First-principles data

ScTiP2 (R-3m), at 5 GPa by HSE06 (remark: without LO-TO splitting) -> highest-frequency Γ mode without LO–TO splitting 403 cm⁻¹
ZrNbRu (No. 107) by HSE06 -> Debye temperature from elastic wave velocities 425.7 K